formula, case, theory, remark, result
a-SiO2 with a surface OH coverage of 4.1 per nm², "Mo(CO)6 adsorbed on a full inhibitor layer of CF3COOH (bound by CF3COOH + OH* → C2O2F3* + H2O; 3.4 per nm²), cell footprint 1.45 nm²", transition-state theory on optB88-vdW//r2SCAN+rVV10, not checked against measurements; one patch of a glass that a learned potential made; the slab has a lower form; with estimated vibrations, Arrhenius activation energy of molecular desorption (250 °C) 0.63 eV; log10 of the rate constant of molecular desorption in s⁻¹ (150 °C) 8.9; log10 of the rate constant of molecular desorption in s⁻¹ (250 °C) 10.4; log10 of the rate constant of molecular desorption in s⁻¹ (350 °C) 11.3
clean tungsten (110) surface, "MoCl5 adsorbed on a full inhibitor layer of (dimethylamino)dimethyl(octyl)silane (bound by SiMe2(nOct)(NMe2) → SiC11H26N* + CH3*; 1.3 per nm²), cell footprint 1.48 nm²", transition-state theory on optB88-vdW//r2SCAN+rVV10, "not checked against measurements; the inhibitors move aside, over an unknown barrier; with estimated vibrations", Arrhenius activation energy of molecular desorption (400 °C) 5.26 eV; log10 of the rate constant of molecular desorption in s⁻¹ (250 °C) -32.0; log10 of the rate constant of molecular desorption in s⁻¹ (400 °C) -20.7; log10 of the rate constant of molecular desorption in s⁻¹ (550 °C) -13.6
clean (100) surface of TiN, "MoF6 adsorbed on a full inhibitor layer of butylphosphonic acid (bound by BuPO3H2 → PC4H10O3* + ½ H2; 5.6 per nm²), cell footprint 1.78 nm²", transition-state theory on r2SCAN+rVV10, "not checked against measurements; the adsorbed precursor is ionized, so this holds only at about one per cell; with estimated vibrations", Arrhenius activation energy of molecular desorption (400 °C) 1.06 eV; log10 of the prefactor of molecular desorption in s⁻¹ (400 °C) 15.3; log10 of the rate constant of molecular desorption in s⁻¹ (250 °C) 5.1; log10 of the rate constant of molecular desorption in s⁻¹ (400 °C) 7.4; log10 of the rate constant of molecular desorption in s⁻¹ (550 °C) 8.8
a-HfO2 with a surface OH coverage of 6.7 per nm², "dimethylbis(methylcyclopentadienyl)hafnium adsorbed on a full inhibitor layer of aniline (bound by aniline + OH* → C6H6N* + H2O; 4.2 per nm²), cell footprint 1.19 nm²", transition-state theory on HSE06-D3(BJ)//r2SCAN+rVV10, not checked against measurements; crowded by its periodic images; one patch of a glass that a learned potential made; with estimated vibrations, Arrhenius activation energy of molecular desorption (250 °C) 0.67 eV; log10 of the rate constant of molecular desorption in s⁻¹ (150 °C) 10.3; log10 of the rate constant of molecular desorption in s⁻¹ (250 °C) 11.9; log10 of the rate constant of molecular desorption in s⁻¹ (350 °C) 12.9
a-Al2O3 with a surface OH coverage of 7.2 per nm², "methanesulfonic acid adsorbed, cell footprint 1.11 nm²", transition-state theory on HSE06-D3(BJ)//r2SCAN+rVV10, not checked against measurements; one patch of a glass that a learned potential made; the slab has a lower form, Arrhenius activation energy of molecular desorption (250 °C) 1.41 eV; log10 of the rate constant of molecular desorption in s⁻¹ (150 °C) 1.6; log10 of the rate constant of molecular desorption in s⁻¹ (250 °C) 4.9; log10 of the rate constant of molecular desorption in s⁻¹ (350 °C) 7.1; log10 of the rate constant of molecular desorption in s⁻¹ (450 °C) 8.6
amorphous Si3N4 with 4.3 NH2 and 4.3 NH per nm², "bis(2,4-dimethylpentadienyl)ruthenium adsorbed, 1.16 nm² cell", transition-state theory on rev-vdW-DF2//r2SCAN+rVV10, not checked against measurements; one patch of a glass that a learned potential made; the slab has a lower form, Arrhenius activation energy of molecular desorption (250 °C) 0.62 eV; log10 of the rate constant of molecular desorption in s⁻¹ (150 °C) 10.2; log10 of the rate constant of molecular desorption in s⁻¹ (250 °C) 11.7; log10 of the rate constant of molecular desorption in s⁻¹ (350 °C) 12.6
bare Ru(0001), "tricarbonyl(trimethylenemethane)ruthenium adsorbed on a full inhibitor layer of 1,2,4-triazole (bound by triazole → C2H3N3*; 3.8 per nm²), less one molecule per cell,, 1.57 nm² cell", transition-state theory on r2SCAN+rVV10, not checked against measurements; it binds more strongly between the inhibitors; with estimated vibrations, Arrhenius activation energy of molecular desorption (250 °C) 0.74 eV; log10 of the prefactor of molecular desorption in s⁻¹ (250 °C) 17.6; log10 of the rate constant of molecular desorption in s⁻¹ (150 °C) 8.7; log10 of the rate constant of molecular desorption in s⁻¹ (250 °C) 10.4; log10 of the rate constant of molecular desorption in s⁻¹ (350 °C) 11.5
clean copper (111) surface, "HfCl4 adsorbed on a full inhibitor layer of butyl(dimethylamino)dimethylsilane (bound by SiMe2(nBu)(NMe2) → SiC8H20N* + ½ H2; 1.3 per nm²), less one molecule per cell,, cell footprint 1.48 nm²", transition-state theory on optB88-vdW//r2SCAN+rVV10, not checked against measurements; with estimated vibrations, Arrhenius activation energy of molecular desorption (250 °C) 1.12 eV; log10 of the rate constant of molecular desorption in s⁻¹ (150 °C) 3.5; log10 of the rate constant of molecular desorption in s⁻¹ (250 °C) 6.1; log10 of the rate constant of molecular desorption in s⁻¹ (350 °C) 7.8